First-principles data

C [Fd-3m] by DFT-PBEsol → hole mass (harmonic mean over directions) 0.341 m_e [lab value: hole mass 0.75 m_e (diamond, 298 K)]
cubic Li2S by LDA+SOC → hole mass (harmonic mean over directions) 0.679 m_e
ZrSiC2 [R3m] by DFT-PBEsol → hole mass (harmonic mean over directions) 0.783 m_e
InAlPAs [Pmm2], (001)-plane biaxial strain: -1.5%, cell clamped out of plane by DFT-PBEsol → hole mass (harmonic mean over directions) 0.191 m_e, energy relative to the unstrained cell 5.639 meV/atom, mean in-plane stress, positive in tension -2.518 GPa
MgZnO2 [P-4m2], +1% biaxial strain in the (100) plane by SCAN → hole mass (harmonic mean over directions) 0.903 m_e, energy relative to the unstrained cell 1.715 meV/atom, mean in-plane stress, positive in tension 2.529 GPa
In2AlN3 [P-3m1], ε = +2.4% along [0001], all other strain components zero by DFT-PBEsol → hole mass (harmonic mean over directions) 0.653 m_e, energy relative to the unstrained cell 8.123 meV/atom, uniaxial stress, positive in tension 9.702 GPa
HfSnO4 [I41md] by DFT-PBEsol → hole mass (harmonic mean over directions) 1.729 m_e, shear modulus (Hill average) 94.89 GPa, Young's modulus (Hill average) 247.1 GPa, highest zone-centre vibration of the computed cell 776.2 cm⁻¹, energy of mixing from SnO2 and HfO2 in the P42/mnm structure 30.36 meV/atom, Poisson's ratio (Hill average) 0.302
NaTaN2 [R-3m] by PW91+SOC (remark: doubtful) → hole mass (harmonic mean over directions) 0.340 m_e
rock-salt RbF [Fm-3m], under an applied pressure of 3 GPa by DFT-PBEsol (remark: doubtful) → hole mass (harmonic mean over directions) 2.217 m_e
β-SiC, under an applied pressure of 5 GPa by DFT-PBE → hole mass (harmonic mean over directions) 0.493 m_e [lab value: SiC (3C, F-43m) at ambient pressure: hole mass 0.45 m_e]
ordered Sc0.5Al0.5N [R3m], ε = +1% along [1-100], all other strain components zero by DFT-PBE (remark: doubtful) → hole mass (harmonic mean over directions) 2.213 m_e
zinc-blende BP [F-43m] by r2SCAN+D3(BJ) → hole mass (harmonic mean over directions) 0.262 m_e
Na2Te [Fm-3m], biaxially strained by -2.4% in the (001) plane by GLLB-SC → hole mass (harmonic mean over directions) 0.822 m_e
ordered Al0.5Ga0.5N [R-3m] by DFT-PBEsol (remark: doubtful) → hole mass (harmonic mean over directions) 0.895 m_e
NaSbF6 [Fm-3m], ε = +3% along [111], all other strain components zero by DFT-PBEsol (remark: doubtful) → hole mass (harmonic mean over directions) 5.572 m_e
CdZn2Se2Te [P3m1] by DFT-PBEsol → hole mass (harmonic mean over directions) 0.172 m_e, shear modulus (Hill average) 21.26 GPa, Young's modulus (Hill average) 56.44 GPa, elastic constant C11 87.09 GPa, elastic constant C12 38.75 GPa